Computed values

hexagonal LaFBr₂ in P6₃/mmc, uniaxial [112̄0] strain of -0.75% | HSE06+D3 | average Poisson strain 0.205 %